A surface Ni atom (bonded to 6 Al and 4 Ni, and to Mo of the adsorbate; 0.2 Å below the adsorbate-free surface's top heavy atom) beside intact adsorbed MoOCl4 on pristine NiAl(110) (coverage = 1.08/nm2) was studied in r2SCAN+rVV10 (remark: may be in another magnetic state; at best metastable, as a reacted form is lower), where its d$_{min}$(Ni–Al) equals 2.34 angstrom, its distance from Ni to its farthest bonded Al neighbor equals 2.61 angstrom, its d$_{min}$(Ni–Ni) equals 2.69 angstrom, its max. Ni-Ni bond distance equals 3.06 angstrom and its Ni–Mo bond length to the adsorbate equals 2.61 angstrom.